Simulation summary

formula, symmetry, system, theory, remark, result
TcLaO₅, No. 63, -, "r²SCAN with independent particles and HSE06's gap, where absorption reaches 1 per μm", "by direct transitions alone, 0.19 eV above the indirect gap", photon energy at which absorption reaches 1 per μm 3.15 eV
Sn₃Pt₄Zr₃YSb, No. 215, -, "r²SCAN with independent particles and HSE06's gap, where absorption reaches 1 per μm", 0.45 eV above the gap, photon energy at which absorption reaches 1 per μm 1.76 eV
InRbBr₂, No. 62, -, "r²SCAN with independent particles and HSE06's gap, where absorption reaches 1 per μm", -, photon energy at which absorption reaches 1 per μm 1.58 eV
B₄P₄H₁₆F₄, No. 8, "gap: HSE06, wavelength: 589, thickness: 500", "r²SCAN+rVV10 with independent particles and HSE06's gap, where absorption reaches 1 per μm", "by direct transitions alone, 0.02 eV above the indirect gap", photon energy at which absorption reaches 1 per μm 6.93 eV
Ge₆S₇, No. 63, -, "r²SCAN+D4 with independent particles and HSE06's gap, where absorption reaches 1 per μm", "by direct transitions alone, 0.09 eV above the indirect gap", photon energy at which absorption reaches 1 per μm 1.59 eV
TiNb3O6, P6322, -, "r²SCAN+U with independent particles and r²SCAN+U's gap, where absorption reaches 1 per μm", "by direct transitions alone, 0.06 eV above the indirect gap", photon energy at which absorption reaches 1 per μm 0.73 eV
hübnerite (manganese tungstate), -, "gap: HSE06, wavelength: 193, thickness: 500", "r²SCAN with independent particles and HSE06's gap, where absorption reaches 1 per μm", "by direct transitions alone, 0.11 eV above the indirect gap", photon energy at which absorption reaches 1 per μm 3.64 eV
vanadium dioxide chloride (VO₂Cl), No. 62, "gap: HSE06, wavelength: 589, thickness: 500", "r²SCAN+rVV10 with independent particles and HSE06's gap, where absorption reaches 1 per μm", "by direct transitions alone, 0.10 eV above the indirect gap", photon energy at which absorption reaches 1 per μm 3.48 eV
Zr₅YBaCs₁₁As₁₂, No. 1, -, "an independent-particle absorption spectrum (r²SCAN, shifted to HSE06's gap)", -, photon energy at which absorption reaches 1 per μm 1.49 eV; long-wave birefringence by independent particles 0.551; spread of the onset of absorption between polarisations 0.44 eV; long-wave refractive index by independent particles 2.50; electronic permittivity by independent particles 6.26; limiting solar efficiency of a film 100 nm thick 23.3 %
AlHgMgAgO₄, No. 10, -, "r²SCAN with independent particles and HSE06's gap, where absorption reaches 1 per μm", "by direct transitions alone, 0.29 eV above the indirect gap", photon energy at which absorption reaches 1 per μm 2.65 eV
Ta₂YO₅N, No. 7, "gap: HSE06, wavelength: 589, thickness: 500", "r²SCAN with independent particles and HSE06's gap, where absorption reaches 1 per μm", -, photon energy at which absorption reaches 1 per μm 4.25 eV
NbTaLi₂O₆, No. 146, -, "r²SCAN with independent particles and HSE06's gap, where absorption reaches 1 per μm", "by direct transitions alone, 0.07 eV above the indirect gap", photon energy at which absorption reaches 1 per μm 5.23 eV
Cd₃Cs₄Te₇, No. 8, -, "r²SCAN+rVV10 with independent particles and HSE06's gap, where absorption reaches 1 per μm", "by direct transitions alone, 0.09 eV above the indirect gap", photon energy at which absorption reaches 1 per μm 1.08 eV
GeS, R-3m, -, "r²SCAN+D4 with independent particles and HSE06's gap, where absorption reaches 1 per μm", "by direct transitions alone, 0.59 eV above the indirect gap", photon energy at which absorption reaches 1 per μm 1.06 eV
aluminum antimonate (AlSbO₄), No. 109, -, "r²SCAN with independent particles and G0W0's gap, where absorption reaches 1 per μm", 0.73 eV above the gap, photon energy at which absorption reaches 1 per μm 5.22 eV
SiP₆SeCl₂, No. 14, "gap: HSE06, wavelength: 589, thickness: 500", "r²SCAN with independent particles and HSE06's gap, where absorption reaches 1 per μm", -, photon energy at which absorption reaches 1 per μm 0.91 eV
Ga₄Zn₉Te₁₁, No. 6, -, "r²SCAN+rVV10 with independent particles and HSE06's gap, where absorption reaches 1 per μm", -, photon energy at which absorption reaches 1 per μm 0.96 eV
BOF, Pca21, "gap: G0W0, wavelength: 308, thickness: 500", "r²SCAN with independent particles and G0W0's gap, where absorption reaches 1 per μm", 0.65 eV above the gap, photon energy at which absorption reaches 1 per μm 14.03 eV
Os₂CoAs₆, No. 2, "gap: HSE06, wavelength: 248, thickness: 500", "r²SCAN with independent particles and HSE06's gap, where absorption reaches 1 per μm", "by direct transitions alone, 0.29 eV above the indirect gap", photon energy at which absorption reaches 1 per μm 1.37 eV
LiVWS4, Pmma, "gap: G0W0, wavelength: 589, thickness: 30", "r²SCAN+rVV10 with independent particles and G0W0's gap, where absorption reaches 1 per μm", "by direct transitions alone, 0.41 eV above the indirect gap", photon energy at which absorption reaches 1 per μm 1.53 eV
In₂Cu₂O₅, No. 33, -, "r²SCAN+U with independent particles and r²SCAN+U's gap, where absorption reaches 1 per μm", "by direct transitions alone, 0.63 eV above the indirect gap", photon energy at which absorption reaches 1 per μm 2.10 eV
Ca₁₀Sr₅Li₂Si₄S₁₈, No. 166, -, "r²SCAN+rVV10 with independent particles and HSE06's gap, where absorption reaches 1 per μm", -, photon energy at which absorption reaches 1 per μm 1.50 eV
CaLiBr₃Cl₂, No. 62, "gap: HSE06, wavelength: 589, thickness: 500", "r²SCAN with independent particles and HSE06's gap, where absorption reaches 1 per μm", -, photon energy at which absorption reaches 1 per μm 2.96 eV
SnIn₂Se₃, No. 156, -, "r²SCAN+rVV10 with independent particles and HSE06's gap, where absorption reaches 1 per μm", -, photon energy at which absorption reaches 1 per μm 0.86 eV
cubic boron arsenide, No. 216, -, "r²SCAN with independent particles and HSE06's gap, where absorption reaches 1 per μm", "by direct transitions alone, 2.36 eV above the indirect gap", photon energy at which absorption reaches 1 per μm 4.16 eV
Ta₂Lu₃NaRb₄O₁₂, No. 18, "gap: HSE06, wavelength: 589, thickness: 500", "r²SCAN with independent particles and HSE06's gap, where absorption reaches 1 per μm", -, photon energy at which absorption reaches 1 per μm 5.47 eV
DyHS, P4/nmm, -, "r²SCAN+rVV10 with independent particles and HSE06's gap, where absorption reaches 1 per μm", 1.25 eV above the gap, photon energy at which absorption reaches 1 per μm 2.06 eV
chromium niobate (CrNbO₄), No. 109, "gap: HSE06, wavelength: 193, thickness: 500", "r²SCAN+U with independent particles and HSE06's gap, where absorption reaches 1 per μm", "by direct transitions alone, 0.23 eV above the indirect gap", photon energy at which absorption reaches 1 per μm 3.81 eV
molybdenum trioxide (MoO₃), No. 161, "gap: G0W0, wavelength: 193, thickness: 500", "r²SCAN+U with independent particles and G0W0's gap, where absorption reaches 1 per μm", "by direct transitions alone, 0.15 eV above the indirect gap", photon energy at which absorption reaches 1 per μm 4.06 eV
TaCuSr₂O₆, No. 12, -, "r²SCAN+U with independent particles and r²SCAN+U's gap, where absorption reaches 1 per μm", "by direct transitions alone, 0.13 eV above the indirect gap", photon energy at which absorption reaches 1 per μm 1.40 eV
lutetium borate (LuBO₃), No. 190, "gap: HSE06, wavelength: 589, thickness: 500", "r²SCAN with independent particles and HSE06's gap, where absorption reaches 1 per μm", 0.92 eV above the gap, photon energy at which absorption reaches 1 per μm 6.71 eV
Ga8Ge2As8H9Cl8F, P3m1, -, "r²SCAN with independent particles and HSE06's gap, where absorption reaches 1 per μm", 0.44 eV above the gap, photon energy at which absorption reaches 1 per μm 1.68 eV